Calculated properties

Calculations on C6H8Cl2N2Ni (P2/c) with rVV10 yield an incompressibility of 18 GPa.
With PBEsol+D3(BJ), we obtain for the calcium zinc oxide Ca2ZnO3 (P-3m1) a second-order elastic constant C13 of 90.87 GPa, a second-order elastic constant C33 of 247.8 GPa, a second-order elastic constant C44 of 79.20 GPa, a Poisson's ratio (Hill) of 0.292, a longitudinal wave speed cL in a polycrystal of 7.310 km/s and an isotropic aggregate VS of 3.961 km/s.